formula & system & theory & remark & result \\
\hline
α-cristobalite SiO2(101) with 4.9 single silanols per nm² & etch step (*O)2SiF2 + HCl(g) + H2O(g) → (*O)SiClF2 + *OH + H2O(g) (HCl breaking the Si-O back bond, with H2O as the proton's relay; once the site has reacted with 1 HF), 1.63 nm² cell & r²SCAN+rVV10 & the saddle covers only a later part of the step; the saddle covers only part of the step & QTAIM charge of the reacting Si atom in the transition state 3.32 e; QTAIM charge of the reacting Cl atom in the transition state -0.74 e \\
substitutional Ir on the Al site at the Σ3 (111)[1-10] symmetric tilt grain boundary of CsCl-type IrAl & a single antisite in a boundary cell of area 0.62 nm² & RPBE & not checked against measurements; the antisite atom relaxes over 1 Å off that site & energy of the solute at its most stable segregation site minus that on a substitutional site in bulk IrAl -1.46 eV \\